Computed values

Formula	Symmetry	Method	Result
Ag$_3$TaSe$_3$S	R3m, #160	r2SCAN+rVV10 shifted to the HSE06 gap	theoretical optical absorption onset relative to E$_g$ 0.52 eV; photon energy at which the direct absorption coefficient reaches 10 μm⁻¹ 3.21 eV; linear absorption coefficient (direct transitions, 589 nm) 0.00 per μm; ideal solar conversion efficiency of a 0.5 micron thick PV cell without phonon-assisted absorption 3.5 %
GeP	P$\bar{3}$m1, #164	r2SCAN+rVV10	mean atoms-in-molecules (AIM) charge on Ge 0.47 e; mean atoms-in-molecules (AIM) charge on P -0.47 e
Zr6BSb2	P-62m	r2SCAN	avg. Im ε$_{inter}$ for λ from 800 to 2500 nm 34
Sr$_2$AuGa$_4$Al$_3$ intermetallic	P$\bar{4}$m2, #115	r2SCAN	volume per atom 21.1 Å3/atom
BaCrCuAs2	I-4m2	r2SCAN	net magnetic moment μ 0.60 μ_B/atom
scandium zinc germanide (Sc$_2$Zn$_6$Ge$_3$)	P$\bar{6}$2m, #189	r2SCAN	interband contribution to ε$_2$ at 0.5 eV 4.5; interband contribution to ε$_2$ at 0.75 eV 24; interband contribution to ε$_2$ at 1 eV 28; interband contribution to ε$_2$ at 1.25 eV 27; interband contribution to ε$_2$ at 1.5 eV 31; interband contribution to ε$_2$ at 2 eV 41
LuAuAl intermetallic	P$\bar{6}$2m, #189	r2SCAN	interband contribution to ε$_2$ at 0.5 eV 22; interband contribution to ε$_2$ at 0.75 eV 24; interband contribution to ε$_2$ at 1 eV 25; interband contribution to ε$_2$ at 1.25 eV 30; interband contribution to ε$_2$ at 1.5 eV 29; interband contribution to ε$_2$ at 2 eV 20
Sc$_4$Co$_2$Pd intermetallic	R$\bar{3}$m, #166	r2SCAN	normalized volume derivative of the magnetic moment, (V/M)(dM/dV) 5.36; incompressibility K 82.7 GPa